DFT results

Q: What does DFT (PBEsol) give for Li4Mg2SiSn (space group Cmm2) (ε_[001] = +1%, uniaxial)?
A: The cell volume per atom is 17 Å^3/atom.